DFT results

Crystal  Space group  Case  Method  Surface formation energy [J/m^2]
Ca3CoScO6  R-3c  (12-32) surface, no spin  r²SCAN  1.47
monoclinic Ag<sub>3</sub>Mg<sub>9</sub>Sr  No. 12  (13-1) surface plane  r²SCAN  0.85